Calculated properties

We ran DFT-PBEsol on intermetallic Ca3ZnAl3Sn2 in P-62m and found that its density of states within about 0.2 eV of the Fermi level is 0.387 states/eV per atom, its shear modulus (Hill average) is 36.88 GPa, its Young's modulus (Hill average) is 90.29 GPa, its elastic constant C11 is 98.86 GPa, its elastic constant C12 is 35.65 GPa and its elastic constant C13 is 32.72 GPa.
We ran DFT (r2SCAN) on a substitutional gold impurity at the cadmium site (site 1 of 3) in magnesium cadmium sulfide (MgCd3S4) in P3m1 (1 out of 12) and found that its lattice constant a is 4.106 Å, its lattice constant c is 13.46 Å, its mean distance from the doped site to its 4 nearest neighbours is 2.484 Å and its change in volume per atom is -0.755 %.
When the (100) facet of copper indium aluminum telluride (Cu2InAlTe4) in I-42m (thickness t = 9.1 Å) is calculated with DFT-PBEsol, the surface energy is 0.56 J/m2.
When intermetallic TiNb6Ga in Amm2 is calculated with mBEEF, the density of states within about 0.4 eV of the Fermi level is 1.017 states/eV per atom.
We ran DFT-PBEsol on a substitutional rhodium impurity at the vanadium site in paramontroseite O2V in Pnma (1 out of 8) and found that its substitution energy is 4.37 eV.
When Pb7S5SeTe in Imm2 is calculated with hybrid DFT (HSE06), the calculated widest gap near the Fermi level is 0.662 eV and the calculated gap between filled and empty levels is 0.662 eV.
When a substitutional zinc impurity at the cobalt site in intermetallic MgIrCoAl in F-43m (1 out of 8) is calculated with hybrid DFT (HSE06), the density of states within about 0.4 eV of the Fermi level is 0.335 states/eV per atom, the spin polarisation near the Fermi level is -9.84 %, the net spin moment of the cell is 8.91 μB and the largest spin moment on one atom is 1.740 μB.
We ran DFT (r2SCAN) on the (11-20) surface of Ca3La2 in R-3m (5.6 Å film) and found that its surface energy is 0.68 J/m2.
We ran DFT (r2SCAN) on a neutral La-on-Mg antisite in MgLaCuGa in F-43m (32-atom cell, from the pure elements) (remark: doubtful) and found that its defect formation energy is 0.66 eV.
We ran DD-r²SCANH on a neutral K-on-Cs antisite in CsK2CdF5 in Immm (36-atom cell) and found that its calculated widest gap near the Fermi level is 9.710 eV and its calculated gap between filled and empty levels is 9.710 eV.
We ran HISS on a sheet of Ga3S2Se in Cm (2 monolayers) (remark: doubtful) and found that its ionization energy is 6.39 eV.
We ran DFT-PBEsol on the (010) facet of intermetallic IrSn4 in Ccce (thickness t = 11.5 Å) and found that its density of states within about 0.2 eV of the Fermi level is 0.533 states/eV per atom.
When a sheet of CuO4S is calculated with DFT (r2SCAN), the ionization energy is 7.75 eV.
When a sheet of ScBiSb2Se6 in Cm (1 layer) is calculated with r²SCAN+rVV10 (remark: doubtful), the ionization energy is 5.50 eV.
When magnesium lead sulfide (Mg2PbS3) in P-3m1 is calculated with DFT-PBEsol, the hole mass (harmonic mean over directions) is 0.394 m_e, the shear modulus (Hill average) is 40.95 GPa, the Young's modulus (Hill average) is 103.1 GPa, the elastic constant C11 is 116.2 GPa and the elastic constant C12 is 42.87 GPa.
When a substitutional silicon impurity at the gallium site (next to 1 Ga, 1 S and 2 Te) in a sheet of Ga2STe (1 out of 16) is calculated with DFT (r2SCAN) (remark: doubtful), the work function is 3.60 eV.